Q: What does r2SCAN+rVV10 give for the etch step *NbF2 + *F → NbF3(g) (the Nb is an adatom, and takes F from the terrace) on Nb(110) whose terrace holds 0.8 F atoms per nm² (surface area of 1.23 nm² per cell)?
A: The zero-point correction to the activation barrier is -0.02 eV.

Task: estimate the r2SCAN+rVV10 result for the ligand transfer F* + SiCl4 → Cl* + SiFCl3, which hands Cl to a top Zn atom (originally bonded to 4 F and 1 O) on F-terminated wurtzite ZnO(10-10) with 11.9 F/nm² (surface area of 1.34 nm² per cell) (remark: the surface is metastable, as it has a lower form).
Answer: zero-point correction to the activation barrier (from the adsorbed state) 0.00 eV, zero-point correction to the transition-state energy (relative to the separated reactants) 0.01 eV, zero-point correction to the adsorption energy before reaction 0.01 eV and zero-point correction to the reaction energy (from the separated reactants to the separated products) 0.01 eV

Task: estimate the r2SCAN+rVV10 result for the etch step *ZrF4 + HCl(g) → *ZrF4-Cl + H (on 1 O) (HCl splitting its H-Cl bond) on fluorinated monoclinic ZrO2(-111), with 18.0 F per nm² (at a site with one Zr that starts bonded to O at 1.97, O at 1.99, O at 2.24, F at 2.02, F at 2.07, F at 2.16 and F at 2.36 Å, 1.33 nm² cell) (remark: the saddle may be that of another motion; the surface is metastable, as it has a lower form).
Answer: zero-point correction to the activation barrier (from the adsorbed state) 0.09 eV and zero-point correction to the transition-state energy (relative to the separated reactants) 0.15 eV

Task: estimate the r2SCAN+rVV10 result for the reaction AsH3(g) → AsH2* + H* (dissociative adsorption) at the two atoms of one dimer (bare Si and bare Si) on adsorbate-free Si0.75Ge0.25(001)-(2×1) (A = 2.41 nm² per surface cell) (remark: one random arrangement of the alloy).
Answer: zero-point correction to the activation barrier (from the adsorbed state) -0.08 eV, zero-point correction to the transition-state energy (relative to the separated reactants) -0.01 eV, zero-point correction to the adsorption energy before reaction 0.07 eV and zero-point correction to the reaction energy (from the separated reactants to the product) 0.07 eV

Task: estimate the r2SCAN+rVV10 result for the reaction AsH3(g) → AsH2* + H* (dissociative adsorption; AsH2 goes to the Al atom and H to the As atom) at two bonded surface atoms (bare Al and bare As) on unpassivated clean AlAs(110) surface (A = 1.36 nm² per surface cell).
Answer: zero-point correction to the activation barrier (from the adsorbed state) -0.10 eV, zero-point correction to the transition-state energy (relative to the separated reactants) -0.03 eV, zero-point correction to the adsorption energy before reaction 0.07 eV and zero-point correction to the reaction energy (from the separated reactants to the product) 0.01 eV

Q: What does r2SCAN+rVV10 give for the ligand transfer O* + SO2Cl2 → O-SO2Cl* + Cl*, which hands Cl to a top Ti atom (originally bonded to 5 O) on bare rutile-phase TiO2(110) slab (surface area of 1.15 nm² per cell) (remark: sensitive to the slab's thickness)?
A: The zero-point correction to the activation barrier (from the adsorbed state) is -0.05 eV, the zero-point correction to the transition-state energy (relative to the separated reactants) is -0.02 eV, the zero-point correction to the adsorption energy before reaction is 0.03 eV and the zero-point correction to the reaction energy (from the separated reactants to the product) is 0.05 eV.

Task: estimate the r2SCAN+rVV10 result for the reaction GeCl4(g) → GeCl3* + Cl* (dissociative adsorption) at the two atoms of one dimer (bare Si and bare Si) on otherwise H-covered Si(001)-2×1 (2.36 nm² cell).
Answer: zero-point correction to the activation barrier (from the adsorbed state) -0.01 eV, zero-point correction to the transition-state energy (relative to the separated reactants) 0.00 eV, zero-point correction to the adsorption energy before reaction 0.01 eV and zero-point correction to the reaction energy (from the separated reactants to the product) 0.03 eV

Q: What does r2SCAN+rVV10 give for the reaction MoCl5 → MoCl4* + Cl* (dissociative adsorption) on Al(111) surface, no adsorbates or surface termination groups (A = 1.10 nm² per surface cell)?
A: The zero-point correction to the activation barrier (from the adsorbed state) is -0.01 eV, the zero-point correction to the transition-state energy (relative to the separated reactants) is 0.00 eV, the zero-point correction to the adsorption energy before reaction is 0.01 eV and the zero-point correction to the reaction energy (from the separated reactants to the product) is 0.00 eV.

Q: What does r2SCAN+rVV10 give for the reaction O-Zr(C5H5)(NMe2)2* + H → O-Zr(C5H5)(NMe2)(NMeCH2)* + H2 (hydrogen abstraction by a radical; following O-H* + ZrCp(NMe2)3 → O-Zr(C5H5)(NMe2)2* + HNMe2; the grafted Zr is bonded to one O of the surface) on (101) surface of α-cristobalite SiO2 with 4.9 Q³ silanols per nm² (in-plane supercell area of 1.63 nm²)?
A: The zero-point correction to the activation barrier (from the adsorbed state) is -0.05 eV, the zero-point correction to the transition-state energy (relative to the separated reactants) is -0.05 eV and the zero-point correction to the reaction energy (from the separated reactants to the separated products) is -0.09 eV.

Q: What does r2SCAN+rVV10 give for the ligand transfer Cl* + Al(CH3)3 → CH3* + AlCl(CH3)2, which hands CH3 to a top Zn atom (originally bonded to 4 Cl) on δ-ZnCl2(100) (1.82 nm² cell)?
A: The zero-point correction to the activation barrier (from the adsorbed state) is 0.05 eV, the zero-point correction to the transition-state energy (relative to the separated reactants) is 0.09 eV, the zero-point correction to the adsorption energy before reaction is 0.04 eV and the zero-point correction to the reaction energy (from the separated reactants to the separated products) is 0.02 eV.

Q: What does r2SCAN+rVV10 give for the reaction P (adatom) + As (top layer) → P (top layer) + As (adatom) (an adatom's exchange into the top layer) on unpassivated clean GaAs(110) surface (A = 1.35 nm² per surface cell)?
A: The zero-point correction to the activation barrier is -0.01 eV and the zero-point correction to the reaction energy is 0.01 eV.

Q: What does r2SCAN+rVV10 give for the reaction O-AlMe2* + H2O2 → O-AlMe(OMe)* + H2O (oxidant's insertion; following O-H* + AlMe3 → O-AlMe2* + CH4; the grafted Al is bonded to one O and one OH of the surface) on hydroxylated α-Al2O3(0001), with 15.3 bridging OH per nm² (1.37 nm² cell)?
A: The zero-point correction to the activation barrier (from the adsorbed state) is -0.07 eV, the zero-point correction to the transition-state energy (relative to the separated reactants) is 0.02 eV, the zero-point correction to the adsorption energy before reaction is 0.08 eV and the zero-point correction to the reaction energy (from the separated reactants to the separated products) is 0.04 eV.

Q: What does r2SCAN+rVV10 give for the reaction O-H* + ZrCl4 → O-ZrCl3* + HCl (first ligand exchange) on hydroxylated monoclinic HfO2(001), with 7.6 bridging OH per nm² (1.06 nm² cell)?
A: The zero-point correction to the activation barrier (from the adsorbed state) is -0.12 eV, the zero-point correction to the transition-state energy (relative to the separated reactants) is -0.09 eV, the zero-point correction to the adsorption energy before reaction is 0.03 eV and the zero-point correction to the reaction energy (from the separated reactants to the separated products) is -0.10 eV.

Q: What does r2SCAN+rVV10 give for the etch step *Ru + *OH + HBr(g) → *Ru-Br + H2O(g) (HBr turning OH into H2O; once the site has reacted with 1 HBr) on Ru(0001), with a quarter layer of O in hcp hollows (2×2) (surface area of 1.01 nm² per cell) (remark: the reference surface relaxed to a lower form; the saddle covers only a later part of the step; the saddle may be that of another motion)?
A: The zero-point correction to the activation barrier (from the start of the path) is 0.00 eV and the zero-point correction to the transition-state energy (relative to the separated reactants) is 0.18 eV.

Task: estimate the r2SCAN+rVV10 result for the etch step *AlF + *NH + HF(g) + HF(g) → *AlF-F + *NH-H + HF(g) (HF splitting its H-F bond over AlF and NH, with a second HF as the proton's relay) on AlN(10-10) surface passivated with one fluorine atom on every top-layer aluminum and one hydrogen atom on every top-layer nitrogen (simulation cell of 0.93 nm²).
Answer: zero-point correction to the activation barrier (from the adsorbed state) -0.12 eV, zero-point correction to the transition-state energy (relative to the separated reactants) 0.03 eV, zero-point correction to the co-adsorption energy of both molecules before reaction 0.15 eV and zero-point correction to the reaction energy (from the separated reactants to the separated products) 0.04 eV

Q: What does r2SCAN+rVV10 give for the reaction N-SiH2I* + N → N-SiHI* + NH (hydrogen abstraction by a radical; following N-H* + SiH2I2 → N-SiH2I* + HI; the grafted Si is bonded to one NH of the surface) on (0001) surface of β-Si3N4 covered with NH2 (6.0 nm⁻²) and NH (6.0 nm⁻²) (in-plane supercell area of 1.50 nm²)?
A: The zero-point correction to the activation barrier (from the adsorbed state) is -0.12 eV, the zero-point correction to the transition-state energy (relative to the separated reactants) is -0.10 eV and the zero-point correction to the reaction energy (from the separated reactants to the separated products) is -0.05 eV.

Task: estimate the r2SCAN+rVV10 result for the etch step *WF + *F → WF2(g) (the W is an adatom, and takes F from the terrace) on W(110) whose terrace holds 0.9 F atoms per nm² (surface area of 1.13 nm² per cell).
Answer: zero-point correction to the activation barrier -0.01 eV and zero-point correction to the reaction energy (to the separated products) -0.03 eV

Task: estimate the r2SCAN+rVV10 result for the reaction SiHCl3(g) → SiHCl2* + Cl* (dissociative adsorption) at the two atoms of one dimer (bare Si and bare Si) on otherwise H-covered Si(001)-2×1, with one Ge atom just under the site (2.36 nm² cell).
Answer: zero-point correction to the activation barrier (from the adsorbed state) -0.01 eV, zero-point correction to the transition-state energy (relative to the separated reactants) 0.00 eV, zero-point correction to the adsorption energy before reaction 0.01 eV and zero-point correction to the reaction energy (from the separated reactants to the product) 0.03 eV

Task: estimate the r2SCAN+rVV10 result for the reaction BH3(g) → BH2* + H* (dissociative adsorption) at the two atoms of one dimer (bare Si and bare Si) on clean Si(001)-2×1, with one P atom in the nearest like top site that isn't bonded to the site (2.36 nm² cell).
Answer: zero-point correction to the activation barrier (from the adsorbed state) -0.04 eV, zero-point correction to the transition-state energy (relative to the separated reactants) 0.06 eV, zero-point correction to the adsorption energy before reaction 0.10 eV and zero-point correction to the reaction energy (from the separated reactants to the product) 0.07 eV

Q: What does r2SCAN+rVV10 give for the reaction NH3(g) + H* → NH2* + H2(g) (exchange with a surface group; the two bonds swap partners) at a surface Si atom on 4H-SiC(0001):H (A = 0.98 nm² per surface cell)?
A: The zero-point correction to the activation barrier (from the adsorbed state) is -0.04 eV, the zero-point correction to the transition-state energy (relative to the separated reactants) is -0.01 eV, the zero-point correction to the adsorption energy before reaction is 0.02 eV and the zero-point correction to the reaction energy (from the separated reactants to the separated products) is -0.18 eV.

Task: estimate the r2SCAN+rVV10 result for the reaction Si3H8(g) → Si2H5* + SiH3* (dissociative adsorption) at the two atoms of one dimer (bare Ge and bare Ge) on Ge(001)-(2×1) with all other surface sites capped by Cl (A = 2.56 nm² per surface cell).
Answer: zero-point correction to the activation barrier (from the adsorbed state) 0.03 eV, zero-point correction to the transition-state energy (relative to the separated reactants) 0.06 eV and zero-point correction to the adsorption energy before reaction 0.03 eV

Task: estimate the r2SCAN+rVV10 result for the reaction SiMe3* → SiMe2* + Me* (further dissociation; following SiMe3(NMe2) → SiMe3* + NMe2*; the grafted Si is bonded to three Co of the surface) on Co(0001) surface, no adsorbates or surface termination groups (A = 0.84 nm² per surface cell).
Answer: zero-point correction to the activation barrier -0.04 eV and zero-point correction to the reaction energy -0.08 eV

Q: What does r2SCAN+rVV10 give for the ligand transfer F* + TiCl4 → Cl* + TiFCl3, which hands Cl to a top La atom (originally bonded to 9 F) on LaF3(0001) surface (surface area of 1.33 nm² per cell) (remark: other bonds change too; the saddle may be that of another motion)?
A: The zero-point correction to the activation barrier (from the adsorbed state) is 0.00 eV and the zero-point correction to the transition-state energy (relative to the separated reactants) is 0.03 eV.

Q: What does r2SCAN+rVV10 give for the ligand transfer F* + SiCl3(CH3) → Cl* + SiFCl2(CH3), which hands Cl to the added Al atom (originally bonded to 5 F) on (01-12) face of α-AlF3 after addition of one AlF3 formula unit (surface area of 1.92 nm² per cell)?
A: The zero-point correction to the activation barrier (from the adsorbed state) is -0.01 eV, the zero-point correction to the transition-state energy (relative to the separated reactants) is 0.02 eV, the zero-point correction to the adsorption energy before reaction is 0.03 eV and the zero-point correction to the reaction energy (from the separated reactants to the separated products) is 0.00 eV.

Task: estimate the r2SCAN+rVV10 result for the ligand transfer F* + TiCl4 → Cl* + TiFCl3, which hands Cl to a top Sn atom (originally bonded to 6 F) on SnF4(001) surface (surface area of 1.65 nm² per cell).
Answer: zero-point correction to the activation barrier (from the adsorbed state) 0.00 eV, zero-point correction to the transition-state energy (relative to the separated reactants) 0.02 eV, zero-point correction to the adsorption energy before reaction 0.02 eV and zero-point correction to the reaction energy (from the separated reactants to the separated products) 0.00 eV

Q: What does r2SCAN+rVV10 give for the reaction O-SiH3* + H2O → O-SiH2(OH)* + H2 (co-reactant's ligand exchange; following O-H* + SiH3(NiPr2) → O-SiH3* + HNiPr2; the grafted Si is bonded to one O of the surface) on a-InGaZnO4 with 6.9 OH/nm² (A = 1.16 nm² per surface cell) (remark: one patch of a glass that a learned potential made)?
A: The zero-point correction to the activation barrier (from the adsorbed state) is -0.08 eV, the zero-point correction to the transition-state energy (relative to the separated reactants) is 0.08 eV, the zero-point correction to the adsorption energy before reaction is 0.16 eV and the zero-point correction to the reaction energy (from the separated reactants to the separated products) is -0.11 eV.